Calculated properties

r2SCAN predicts that V on Zr's site in ZrB2 [P6/mmm] has a V Bader charge of 1.25 e, a magnetic moment on the V atom of 0.89 μ_B, a defect relaxation volume of -6.0 Å^3, a minimum V-B distance of 2.51 Å and a minimum V-Zr distance of 3.15 Å.

r2SCAN gives a single interstitial V atom in a-Ta50C25N25 (seeded in the largest open-volume sites and relaxed, site-averaged) (remark: a learned potential made the glass) a Bader partial charge of vanadium at rest, not at the saddle point of 1.05 e, a volume enclosed by the zero-flux surfaces around V at its equilibrium site of 9.8 Å^3, a μ(V) at the equilibrium site of 0.3 μ_B and a shortest V–X distance (X = any atom), relaxed geometry of 2.03 Å.